NbAg (P4/mmm), +3% biaxial strain in the (001) plane by LAK → density of states within about 0.2 eV of the Fermi level 0.879 states/eV per atom, mean Fermi velocity 5.403 10⁵ m/s
Ni5Au2 (C2/m), -2% biaxial strain in the (001) plane by PBE → theoretical band gap 0.00 eV
HfGeTe4 (Cmc21), +1.5% biaxial strain in the (010) plane, other dimensions held by PBE+D3(BJ) → mean distance to the nearest neighbour 2.748 Å, shortest distance from Hf to its first shell of neighbours 2.820 Å, longest distance from Hf to its first shell of neighbours 3.027 Å
VN (Fm-3m), on the lattice of NbN by PBE (remark: doubtful) → net magnetic moment 0.58 μB/atom
SiGe2N4 (P2_1/m), +1.5% shear strain between [001] and [010] by PBE → hole mass (harmonic mean over directions) 1.397 m_e, energy relative to the unstrained cell 0.635 meV/atom, shear stress 1.127 GPa
dhcp Pd, +1% biaxial strain in the (0001) plane by r2SCAN → density of states within about 0.2 eV of the Fermi level 2.196 states/eV per atom, mean Fermi velocity 2.213 10⁵ m/s
SnSSe (C2/m), +2% uniaxial strain along [010] by PBE+D3(BJ) → lattice constant a 13.37 Å, lattice constant b 3.827 Å, lattice constant c 6.453 Å, density 5.242 g/cm³, mean distance to the nearest neighbour 2.628 Å, shortest distance from Se to its first shell of neighbours 2.694 Å
RhCo3 (Pm-3m) by PBE → density of states within about 0.2 eV of the Fermi level 1.340 states/eV per atom, mean Fermi velocity 2.821 10⁵ m/s, spin polarisation near the Fermi level -53.76 %, shear modulus (Hill average) 93.66 GPa, Young's modulus (Hill average) 242.9 GPa, elastic constant C11 269.2 GPa
PbRuO4 (P-42_1m), -1% biaxial strain in the (100) plane by MACE-MPA-0 (machine-learned potential) → volume 12.9 Å³/atom
HfSi3O8 (C222) by PBEsol → density 5.471 g/cm³, mean distance to the nearest neighbour 1.805 Å, lattice constant a 5.113 Å, lattice constant b 9.018 Å, lattice constant c 5.144 Å, mean distance from the Si site to its 6 nearest neighbours 1.814 Å
PbSc2B2Se7 (R32) by vdW-DF-cx → mean electron effective mass 2.29 m_e
SnGe (P-3m1) by PBEsol → volume 28.5 Å³/atom